| crystal | case | method | remark | minimum segregation energy over all sites, relative to a substitutional site in bulk Cu (negative if bound) [eV] |
|---|---|---|---|---|
| Bi solute atom at the [1-10]-axis Σ11 symmetric tilt CSL boundary on the (332) plane of fcc Cu | 1 solute atom per 1.20 nm² | DFT (r2SCAN) | this method missed its lab check | -1.13 |